DFT results

compound; space group; system; method; remark; result
magnesium palladium platinum oxide (MgPdPt₂O₆); Cmmm; palladium vacancy (V_Pd); r²SCAN with HSE06 band edges; -; "no. of unpaired electrons for defect charge 0 0.00; no. of unpaired electrons for defect charge -1 1; no. of unpaired electrons for defect charge -2 0.00"
Fe8N; I4/mmm; (101) surface, ending in half a plane of N over 3 Fe; r2SCAN meta-GGA; -; outward relaxation of surface N atoms relative to the slab center -0.12 Å
zirconium vanadium phosphide (ZrVP); Pnma; (100) face, terminated by Zr over V; r2SCAN meta-GGA; -; scalar surface stress ½ Tr f (positive if tensile) 1.5 N/m
Re₃Se₄Cl; P1̄; -; HSE06 hybrid DFT; -; calculated electronic band gap of a single layer 1.91 eV
Li4InAsO6; C2; Li vacancy, site 2a at 0 0.29 0; HSE06 hybrid DFT; further charges may be stable; "(0/+1) level relative to the valence band maximum 0.26 eV; (0/+1) level's depth below the conduction band minimum 4.63 eV; (-1/0) level relative to the valence band maximum 0.67 eV; (-1/0) level's depth below the conduction band minimum 4.22 eV"
strontium ruthenium oxide (Sr₂RuO₅); Pnma; (100) face, terminated by 2 O over Sr (out of SrRu), O, Ru (out of SrRu) and SrO; r2SCAN meta-GGA; -; scalar surface stress ½ Tr f (positive if tensile) 0.7 N/m
strontium iron carbide (SrFeC); P4/nmm; -; r²SCAN+rVV10; -; "exfoliation energy 83.3 meV Å⁻²; energy per atom required to isolate a layer from the bulk 173 meV atom⁻¹; density of states D(E_F) of the free-standing layer 0.84 per eV per atom; monolayer WF 3.58 eV; monolayer thickness between outermost atomic centers 5.05 Å"
ordered Mg₀.₁₂₅Cd₀.₈₇₅Te; F4̄3m; dysprosium incorporated on the cadmium sublattice (Dy_Cd), 4b lattice site, (x, y, z) = (0.5, 0.5, 0.5), growth limit where this defect forms most easily; r²SCAN+rVV10 with HSE06 band edges; -; "E_f(q = +1, E_F = E_VBM) -0.02 eV; E_f(q = 0, E_F = E_VBM) 1.72 eV"
β-NaGaO₂; -; gallium-on-sodium antisite defect (Ga_Na); HSE06 hybrid DFT; further charges may be stable; "(0/+2) level relative to the valence band maximum 3.44 eV; (0/+2) level's depth below the conduction band minimum 1.22 eV"
Sr2Pd2In; C2/c; (001) surface, ending in half a plane of In over Sr; r2SCAN meta-GGA; -; outward relaxation of surface In atoms relative to the slab center -0.16 Å
strontium scandium oxide (Sr₃Sc₂O₆); I4/mmm; (103) face, terminated by Sr over 2 O; r2SCAN meta-GGA; -; calculated surface bandgap E_g 2.52 eV
scandium cobalt germanide (Sc₃Co₂Ge₃); Cmcm; (001) face, terminated by ScGe over Sc; r2SCAN meta-GGA; -; work function 3.59 eV
Al5O3N3; Pmm2; (010) surface, ending in AlN over AlN and O, from the bulk band edges; r2SCAN meta-GGA; -; VBM depth below vacuum 6.12 eV
calcium palladium silicide (Ca₃Pd₇Si₄); C2/m; (001) face, terminated by half a layer of Pd over Pd and Ca; r2SCAN meta-GGA; -; E_surf 1.26 J/m^2
scandium silicide (Sc₅Si₃); P6₃/mcm; neutral silicon vacancy (V_Si), Si-rich limit; r2SCAN meta-GGA; -; formation energy without structural relaxation 3.30 eV
intermetallic Zr₃Au₂Al (111); Fd3̄m; terminated by 3 Al over Au and, on the other side, terminated by Au over 3 Zr; r2SCAN meta-GGA; -; "average surface energy 1.77 J/m^2; mean direction-averaged surface stress (tensile positive) 1.0 N/m"
Sb₂S₆O₂₁; P1̄; hydrogen at an interstitial site (Hᵢ), at the defect's most favorable μ limit; r²SCAN+rVV10 with HSE06 band edges; -; E_form (E_F at midgap) 0.99 eV
InTa(PO4)2(SO4); Cc; F on O's site, site 4a at 0.49 0.4 0.68; r²SCAN with HSE06 band edges; further charges may be stable; "(0/+1) level relative to the valence band maximum 3.64 eV; (0/+1) level's depth below the conduction band minimum 1.40 eV"
strontium zirconium oxide (Sr₂Zr₇O₁₆); R3̄; (011̄2) face, terminated by half a layer of ZrO₂ over O, from the bulk band edges; r2SCAN meta-GGA; -; E_vac − E_CBM 1.89 eV
rhombohedral LaAlO₃; -; migration of the sodium interstitial, +1 charge state; HSE06 hybrid DFT; this method missed its lab check; ΔE_m for three-dimensional migration 1.10 eV
lanthanum tungsten oxide (La₃WO₇); P2₁/m; (001) face, terminated by half a layer of O over O and O, from the bulk band edges; HSE06 hybrid DFT; -; E_vac − E_CBM 2.16 eV
gallium rhodium oxide (GaRhO₃); R3̄; (011̄2) face, terminated by 2 O over Ga, from the bulk band edges; HSE06 hybrid DFT; -; VBM depth below vacuum 6.38 eV
ZnSn₀.₈₇₅Si₀.₁₂₅As₂; I4̄2d; chemically disordered alloy; HSE06 hybrid DFT; -; calculated bandgap energy 0.90 eV
trirutile-type MgTa₂O₆; -; oxygen vacancy (V_O), 8j, frac. coords. 0.3 0.3 0.32; r²SCAN with HSE06 band edges; further charges may be stable; "no. of unpaired electrons for defect charge +2 0.00; no. of unpaired electrons for defect charge +1 1; no. of unpaired electrons for defect charge 0 0.00"
Ge; -; tin–vacancy pair (Sn_Ge–V_Ge); r2SCAN meta-GGA; -; pair binding energy (positive means attraction) for (Sn_Ge–V_Ge)[-2] formed from Sn_Ge[0] + V_Ge[-2] 0.89 eV
LiGa(NH₂)₄; P2₁/c; -; r²SCAN+rVV10; -; ΔE_f -0.48 eV/atom
Y(CN₂)F; P2₁/m; zirconium incorporated on the yttrium sublattice (Zr_Y), equilibrated with the crystal's decomposition phases; r²SCAN with HSE06 band edges; -; "E_f(q = +1, E_F = E_VBM) -0.38 eV; E_f(q = 0, E_F = E_VBM) 2.88 eV; E_f(q = -1, E_F = E_VBM) 7.29 eV"
Mg2Al2Se5; P-3m1; Se on Al's site; r²SCAN+rVV10 with HSE06 band edges; further charges may be stable; "no. of unpaired electrons for defect charge 0 1; no. of unpaired electrons for defect charge -1 0.00; no. of unpaired electrons for defect charge -3 0.00"
Ag6MnF12; R-3; -; r2SCAN meta-GGA; -; "nearest-neighbour Mn–F distance 1.82 Å; nearest-neighbour Ag–F distance 2.17 Å"
CaAcAgTe3; P21/m; Ca vacancy; r²SCAN+rVV10 with HSE06 band edges; -; "(-2/-1) level relative to the valence band maximum 0.48 eV; (-2/-1) level's depth below the conduction band minimum 1.00 eV"
weberite-type Y₃TaO₇; C222₁; yttrium vacancy (V_Y), at (-0.03, 0, 0) on Wyckoff site 4a, growth optimized to form this defect; r²SCAN with HSE06 band edges; -; E_form (E_F at midgap) 1.28 eV
titanium niobium antimonide (Ti₅NbSb₂); P4̄m2; (100) face, terminated by half a layer of Ti over TiNbSb and, on the other side, terminated by half a layer of Ti over Ti₂Sb; r2SCAN meta-GGA; -; "average surface energy 1.72 J/m^2; mean direction-averaged surface stress (tensile positive) 1.9 N/m"